DFT results

water attack facilitated by H<sub>2</sub>SO<sub>4</sub>(aq) on the SiN_x model cluster Si(OH)<sub>3</sub>-NH<sub>2</sub> with rupture of the Si–N bond, 1 M pre-complexed etchant, +3 explicit H2O, associative route by ωB97M-V/C-PCM//B3LYP-D4 (remark: this method missed its lab check; ωB97M-V's Si-N barriers are far below those from measured etch rates) => ΔG‡(25 °C, largest rise from reactants or any earlier minimum, incl. off-path) 26.3 kJ mol⁻¹, lg(k/s⁻¹) per bond from Eyring theory at 25 °C and c(preassociated etchant) = 1 mol/L 8.2
O-vacancy defect near the interface between Al<sub>2</sub>O<sub>3</sub> and Al<sub>0.25</sub>Ga<sub>0.75</sub>N(0001), 3.6 Å inside the a-Al<sub>2</sub>O<sub>3</sub> layer, measured from interface 1 with the Ga-face (0001) of Al<sub>0.25</sub>Ga<sub>0.75</sub>N, site bonded to 3 Al atoms by HISS (remark: one site in one model; includes a wider rearrangement of the stack; not converged with the cell's size; a lower structure may be missing; the same calculation in HSE06 missed its lab check) => +2/0 trap level above the Al<sub>0.25</sub>Ga<sub>0.75</sub>N valence band edge 3.69 eV
amorphous HfO2 with 6.7 OH per nm², reaction O-H* + HfCl4 → O-HfCl3* + HCl at a full inhibitor layer of iodoethane (bound by EtI → C2H5* + I*; 1.7 per nm²), less one molecule per cell,, 1.19 nm² cell, gas at 10 Pa by transition-state theory on optB88-vdW//r2SCAN+rVV10 (remark: not checked against measurements; one patch of a glass that a learned potential made; with estimated vibrations) => Arrhenius activation energy of the reaction from the adsorbed state at 250 °C 1.43 eV, log10 of the surface reaction rate constant relative to the adsorbed state, k in s⁻¹, T = 250 °C -0.7, log10(k<sub>rev</sub>/s⁻¹) at 250 °C 5.3, k<sub>B</sub> T² d ln k<sub>des</sub>/dT for the gaseous product at 250 °C 0.54 eV, 250 °C desorption rate constant of the gaseous product, as log10(k/s⁻¹) 9.1, log10 of the reaction probability per surface collision at 250 °C 0.0
non-crystalline Ga-Zn oxide of metal composition Ga:Zn = 2:1, O atom (neighbours Ga at 1.77 Å (which has 3 O), Zn at 1.96 Å (5 O), Zn at 1.99 Å (4 O); 2.62 Å from the defect) at an O vacancy holding two H (charge +1; as two H on metals; the missing O was bonded to 2 Ga and 1 Zn; nearest metals Zn at 1.8 Å, Ga at 1.9 Å, Ga at 2.2 Å, Ga at 3.0 Å and Ga at 3.3 Å) by LAK on r2SCAN geometries (remark: a learned potential made the glass; the structure isn't a minimum in HSE06; this form is never the stable one in HSE06) => site-projected s spin magnetisation (PAW sphere) 0.002 electrons, p-projected spin density integrated over the atomic PAW sphere 0.093 electrons
non-crystalline In-Zn oxide of metal composition In:Zn = 1:3, O atom (bonded to 4 Zn; 3.58 Å from the defect) at interstitial H (charge -1; as H on metal; nearest metals Zn at 1.7 Å, Zn at 1.7 Å, In at 2.6 Å, Zn at 2.8 Å and Zn at 3.0 Å) by r2SCAN meta-GGA (remark: not checked against measurements; a learned potential made the glass; usually not the lowest form at this charge; includes a lasting rearrangement of the glass; without the cell's charged background, about 0.2 eV higher per unit of positive charge; with the core hole its sign may differ) => O 1s BE shift (initial state only) vs. mean O BE of the defect-free film -0.09 eV, initial-state ΔBE(O 1s) vs. the same atom without the defect 0.17 eV
α-Al<sub>2</sub>O<sub>3</sub> (R-3c, #167), As-on-O substitution (AsO), charge 0, spin 1/2, about C2 symmetry, nucleus: As with 4 Al at 2.15 to 2.28 Å, part of the defect and with the most spin by HSE06 hybrid DFT (remark: the isotropic part lacks core polarization; in a test radical the isotropic part was over 25% off the all-electron value) => smallest-magnitude principal value of the ⁷⁵As hyperfine tensor -258 MHz, ⁷⁵As principal hyperfine coupling constant of intermediate magnitude -260 MHz, arsenic-75 hyperfine tensor eigenvalue with the largest absolute value 529 MHz
ordered Hf<sub>0.5</sub>Zr<sub>0.5</sub>O<sub>2</sub> (Pc, #7), N in an interstitial position (N<sub>i</sub>), polar orthorhombic phase, Hf and Zr in alternate (001) planes, charge 0, at a 3-fold site of O, C1 symmetry, local vibrational mode: the only one, mainly a stretch of O-N by r2SCAN meta-GGA => proportion of the vibrational mode's kinetic energy localised on the nitrogen of the defect 0.57, squared amplitude of the normalised mass-weighted eigenvector on one O atom at a distance of 1.35 Å from the defect N 0.42
Ag (Fm-3m), Li on Ag's site at the intrinsic stacking fault on (111) by r2SCAN (VASP) => Bader charge on Li at the site closest to the fault plane 0.9 e, d<sub>min</sub>(Li–Ag) at the site closest to the fault plane 2.885 Å, off-site shift Δr(Li) at the site closest to the fault 0.00 Å, net atomic charge of Li from Bader analysis, far from the fault 0.9 e, smallest lithium–silver separation well away from the fault 2.887 Å, off-center displacement of Li far from the fault 0.00 Å